Within BEEF-vdW, the Nb-Co compound NbCo₃ in P6₃mc, hexagonal is found to have a Nb spin moment of 0.36 μ_B and a Co spin moment of 1.56 μ_B. lacunar spinel GaNb₄S₈ was studied in HSE06+D3, where its Nb spin moment equals 0.00 μ_B. Within DFT (PBEsol), A15 Nb₃Au is found to have a Nb spin moment of 0.00 μ_B. Within r2SCANh, A15 Nb₃Al is found to have a Nb spin moment of 0.00 μ_B.